* ScHf₂Zr₄ in R3̄m, No. 166: DFT-r2SCAN volume 23.3 Å³/atom
* Tl₂RaO₂ in R3̄m, No. 166: r²SCAN+rVV10 volume 23.1 Å³/atom